SCAN predicts that Heusler TiCu2In (space group Fm-3m) has a formation energy of -0.2 eV/atom.
r²SCAN+D3(BJ) predicts that KNaSrSn (space group F-43m) has a formation energy of -0.4 eV/atom.
PET-OMAD-S (machine-learned potential) gives Mo3GaC2 (space group P63/mmc) a formation energy of -0.1 eV/atom.
HSE06 gives CsCN (space group Pmmn) a formation energy of -0.3 eV/atom. In the lab, CsCN (Pm-3m) shows a formation enthalpy of -27 kcal/mol, or -0.39 eV/atom (298 K).
HSE06 gives Pb2ZnS3 (space group Immm) (remark: doubtful: it includes the strain energy of another functional's geometry) a formation energy of -0.5 eV/atom.
vdW-DF2 gives ScAl2Ga2N5 (space group R3m) (remark: doubtful: it includes the strain energy of another functional's geometry) a formation energy of -1.2 eV/atom.
SCAN gives ZnWN2 (space group P63/mmc) (remark: doubtful: it includes the strain energy of another functional's geometry) a formation energy of -0.4 eV/atom.
r²SCAN+rVV10 gives Y2Cu2Ga (space group Cmmm) a formation energy of -0.4 eV/atom.
PET-OMat-S (machine-learned potential) gives CuAgHgSiTe4 (space group I-4) a formation energy of -0.1 eV/atom.
BLYP gives BaSr2Mg (space group P4/mmm) a formation energy of 0.0 eV/atom.
vdW-DF-C09 predicts that Sn3S2Se4 (space group Cm) (remark: doubtful: it includes the strain energy of another functional's geometry) has a formation energy of -0.5 eV/atom.
r²SCAN gives GeSnS2Te2 (space group P3m1) (remark: doubtful: it includes the strain energy of another functional's geometry) a formation energy of -0.2 eV/atom.